Simulation summary

TaFeSi (Pnma), (100) facet, 6.1 Å film by DFT-PBEsol => surface energy 3.4 J/m²
BeSnSb2 (I-42d), (110) surface, 10.7 Å film by rev-vdW-DF2 (remark: doubtful: it includes the strain energy of another functional's geometry) => surface energy 0.8 J/m²
Hf5NbRh4 (P4/mmm), (110) surface, 7.0 Å film by DFT-r2SCAN => surface energy 1.9 J/m²
ordered Hg$_{0.25}$Zn$_{0.75}$S$_{0.25}$Te$_{0.75}$ (Amm2), (010) facet, 21.2 Å film by DFT-PBEsol => surface energy 0.4 J/m²
AlB2-type GdB$_2$, (11$\bar{2}$0) facet, 6.5 Å film by PET-OMat-S (machine-learned potential) => surface energy 1.4 J/m²
GaGe$_2$Bi (I$\bar{4}$2d), (110) facet, 10.6 Å film by TM (remark: doubtful: it includes the strain energy of another functional's geometry) => surface energy 0.7 J/m²
Ti3MoPt (Cmcm), (010) surface, 7.9 Å film by EAM (force field) => surface energy 1.5 J/m²
SrAu$_3$Sn$_2$ (C2/m), (110) facet, 9.2 Å film by vdW-DF3-opt1 (remark: doubtful: it includes the strain energy of another functional's geometry) => surface energy 0.8 J/m²
BeCdSe$_2$ (Pmn2$_1$), (100) facet, 9.7 Å film by PET-MAD-S 1.6 (machine-learned potential) => surface energy 0.3 J/m²
FeNb$_2$O$_6$ (C2/m), (001) facet, 17.9 Å film by DFT-HSE06 => surface energy 0.9 J/m²
CaPb$_4$S$_5$ (Immm), (010) facet, 8.8 Å film by DFT-PBEsol => surface energy 0.3 J/m²
Sr$_2$Ni$_3$ (Immm), (100) facet, 6.3 Å film by HISS (remark: doubtful: it includes the strain energy of another functional's geometry) => surface energy 0.7 J/m²
Au$_4$Ag$_3$Sn$_2$ (C2/m), (100) facet, 4.4 Å film by DFT-PBEsol => surface energy 0.9 J/m²
Ti$_5$Si (Cmmm), (100) facet, 3.9 Å film by DFT-r2SCAN => surface energy 1.8 J/m²
Mn$_3$Ge (Pm$\bar{3}$m), (311) facet, 6.5 Å film by DFT-HSE06 (remark: doubtful: it includes the strain energy of another functional's geometry) => surface energy 1.2 J/m²
Hf5Rh4Zn (P4/mmm), (110) surface, 9.3 Å film by DFT-PBEsol => surface energy 1.8 J/m²